Calculated properties

Q: What does DFT (PBEsol) give for a Ga-I(001) slab (6.7 Å film)?
A: The mean nearest-neighbour distance is 2.694 Å, the height difference between the highest and lowest nuclei in the film is 4.584 Å and the minimum nearest-neighbour distance is 2.663 Å.

Q: What does r2SCAN meta-GGA give for a trigonal NiCuSb2(11-20) slab (P-3m1) (4.0 Å film)?
A: The vacuum work function is 4.37 eV.

Q: What does MEAM (force field) give for D03 Fe3Co (Fm-3m)?
A: The B_0 is 196 GPa.

Task: estimate the DFT-LDA result for Sn substituting for In (site 2 of 2) in In2Ga2AlSb5 (Cm) (1 in 6) (remark: doubtful: it includes the strain energy of another functional's geometry).
Answer: energy of substitution 0.77 eV

Task: estimate the DFT (PBEsol) result for the (110) surface of zinc-blende CdSe (F-43m) (8.8 Å film) (remark: doubtful: it includes the strain energy of another functional's geometry).
Answer: γ_surf 0.33 J/m^2

Task: estimate the DFT (PBE) result for a (100) slab of CoFe (about 8 Å thick).
Answer: magnetic moment per atom 2.25 μB per atom

Q: What does r2SCAN meta-GGA give for the (110) surface of Fe2CoPd (P4/mmm) (7.8 Å film)?
A: The vacuum work function is 4.62 eV.

Task: estimate the r²SCANh result for a neutral Ge interstitial in 2H-Ge (48-atom cell).
Answer: largest single-site spin moment (m_max) 0.035 μ_B

Q: What does DFT (PBE) give for Be-site B in cubic Be4TeO7 (F-43m) (1 in 16) (remark: doubtful)?
A: The energy of substitution is 1.16 eV.

In the lab, SnO2 (P42/mnm) shows a formation enthalpy of -580 kJ/mol (rutile).
Task: estimate the PW91 result for rutile SnO2 (P42/mnm) (remark: doubtful: it includes the strain energy of another functional's geometry).
Answer: E_f -1.71 eV per atom

In the lab, MgO (Fm-3m) shows an ionisation energy of 6.7 eV (MIES).
Task: estimate the HSE06 hybrid DFT result for a MgO(110) slab (7.5 Å film).
Answer: ionization energy 5.49 eV

Q: What does DFT (PBEsol) give for an orthorhombic NiCu2(100) slab (Immm) (5.0 Å film)?
A: The mean nearest-neighbour distance is 2.408 Å, the height difference between the highest and lowest nuclei in the film is 3.615 Å and the minimum nearest-neighbour distance is 2.372 Å.

Task: estimate the DFT (PBE) result for a CuPt-ordered InGaAs2(11-20) slab (R3m) (8.4 Å film).
Answer: ionization energy 4.96 eV

Task: estimate the DFT (PBE) result for a monoclinic Mo2SiGe(100) slab (P21) (4.9 Å film).
Answer: mean nearest-neighbour distance 2.466 Å, height difference between the highest and lowest nuclei in the film 3.697 Å and minimum nearest-neighbour distance 2.394 Å

Q: What does WC give for the (10-10) surface of AuAg (R-3m) (4.2 Å film)?
A: The DOS within ~0.2 eV of E_F is 0.312 states/eV per atom.

Q: What does DFT (PBEsol) give for monoclinic Sn5GeN8 (Pm) (remark: doubtful: the gap is so narrow that the bands may be inverted)?
A: The electron effective mass is 0.11 m_0.